DFT results

the rhodium arsenide RhAs3 (Im-3) was studied in r2SCAN, where its Rh–As nearest-neighbor distance equals 2.45 Å.
LaV(PO4)2 (C2) was studied in r²SCAN+U, where its P–O nearest-neighbor distance equals 1.51 Å, its V–O nearest-neighbor distance equals 1.92 Å and its La–O nearest-neighbor distance equals 2.47 Å.
Within r²SCAN+U, the silver manganese fluoride AgMnF4 (P2_1/c) is found to have a Mn–F nearest-neighbor distance of 1.84 Å and an Ag–F nearest-neighbor distance of 2.32 Å.
Bi7O5F11 (C2) was studied in r2SCAN, where its Bi–O nearest-neighbor distance equals 2.13 Å and its Bi–F nearest-neighbor distance equals 2.22 Å.
Within r²SCAN+U, BiCrTeO6 (P-31c) is found to have a Te–O nearest-neighbor distance of 1.93 Å, a Cr–O nearest-neighbor distance of 1.99 Å and a Bi–O nearest-neighbor distance of 2.38 Å.
BaC4O4 (I4/mcm) was studied in r2SCAN, where its C–O nearest-neighbor distance equals 1.25 Å and its Ba–O nearest-neighbor distance equals 2.77 Å.
ThCr2Si2-type LaCo2P2 was studied in r2SCAN, where its Co–P nearest-neighbor distance equals 2.20 Å and its La–P nearest-neighbor distance equals 3.16 Å.
Within r²SCAN+U, the gallium vanadium oxide GaV3O8 (Cm) is found to have a V–O nearest-neighbor distance of 1.66 Å and a Ga–O nearest-neighbor distance of 1.89 Å.
Within r²SCAN+rVV10, the zinc gallium telluride Zn3Ga2Te6 (C2) is found to have a Ga–Te nearest-neighbor distance of 2.60 Å and a Zn–Te nearest-neighbor distance of 2.60 Å.
Within r2SCAN, SrBi2Ta2O9 (Aea2) is found to have a Ta–O nearest-neighbor distance of 1.89 Å, a Bi–O nearest-neighbor distance of 2.16 Å and a Sr–O nearest-neighbor distance of 2.66 Å.
Mg2InPN4 (Pmn2_1) was studied in r2SCAN, where its P–N nearest-neighbor distance equals 1.65 Å, its Mg–N nearest-neighbor distance equals 2.04 Å and its In–N nearest-neighbor distance equals 2.13 Å.
Cu3TaTe3S (R3m) was studied in r²SCAN+rVV10, where its Ta–S nearest-neighbor distance equals 2.31 Å, its Cu–S nearest-neighbor distance equals 2.33 Å and its Cu–Te nearest-neighbor distance equals 2.59 Å.
SrRu2P2 (I4/mmm) was studied in r2SCAN, where its Ru–P nearest-neighbor distance equals 2.31 Å and its Sr–P nearest-neighbor distance equals 3.32 Å.
Within r²SCAN+rVV10, NaC3H2O3N3·H2O (P-1) is found to have an O–H nearest-neighbor distance of 0.98 Å, a N–H nearest-neighbor distance of 1.03 Å, a C–O nearest-neighbor distance of 1.24 Å, a C–N nearest-neighbor distance of 1.34 Å and a Na–O nearest-neighbor distance of 2.30 Å.
Within r²SCAN+rVV10, the indium selenide InSe3 (P1) is found to have a Se–Se nearest-neighbor distance of 2.39 Å and an In–Se nearest-neighbor distance of 2.57 Å.
Within r2SCAN, KNaLaTaO5 (P4/nmm) is found to have a Ta–O nearest-neighbor distance of 1.84 Å, a Na–O nearest-neighbor distance of 2.25 Å, a La–O nearest-neighbor distance of 2.52 Å and a K–O nearest-neighbor distance of 2.91 Å.
Ga4SiO8 (C2/m) was studied in r2SCAN, where its Si–O nearest-neighbor distance equals 1.72 Å and its Ga–O nearest-neighbor distance equals 1.81 Å.
Within r2SCAN, Ba2Ca2Cu3HgO8 (P4/mmm) is found to have a Cu–O nearest-neighbor distance of 1.93 Å, a Hg–O nearest-neighbor distance of 1.98 Å, a Ca–O nearest-neighbor distance of 2.48 Å and a Ba–O nearest-neighbor distance of 2.72 Å.
GeS (P4/nmm) was studied in r²SCAN+rVV10, where its Ge–S nearest-neighbor distance equals 2.40 Å.
Within r²SCAN+rVV10, MnGe2Te4 (R-3m) is found to have a Ge–Te nearest-neighbor distance of 2.75 Å and a Mn–Te nearest-neighbor distance of 2.77 Å.
Co2(SeO3)F2 (Pnma) was studied in r²SCAN+U, where its Se–O nearest-neighbor distance equals 1.70 Å and its Co–F nearest-neighbor distance equals 2.05 Å.
Within r2SCAN, SrB2S4 (R-3) is found to have a B–S nearest-neighbor distance of 1.79 Å and a Sr–S nearest-neighbor distance of 3.04 Å.
SrMo2O4(AsO4)2 (P2_1/c) was studied in r2SCAN, where its As–O nearest-neighbor distance equals 1.68 Å, its Mo–O nearest-neighbor distance equals 1.70 Å and its Sr–O nearest-neighbor distance equals 2.56 Å.
BaAu2SiTe4 (I222) was studied in r²SCAN+rVV10, where its Si–Te nearest-neighbor distance equals 2.53 Å, its Au–Te nearest-neighbor distance equals 2.62 Å and its Ba–Te nearest-neighbor distance equals 3.59 Å.